First-principles data

When Ir3Al4 (R-3m) is calculated with rev-vdW-DF2, the electronic DOS in a window of about ±0.4 eV centered on the Fermi energy is 0.398 states/eV per atom.